First-principles data

Ti on Si's site near the interface of SiO2 on Si0.75Ge0.25(001) strained to Si, distance to interface 1 = 1.3 Å, in a-SiO₂, O coordination number 4 by TASK (remark: one site in one model; shallow levels aren't counted) -> stable charge state q for E_F anywhere in the Si₀.₇₅Ge₀.₂₅ band gap 0.00 e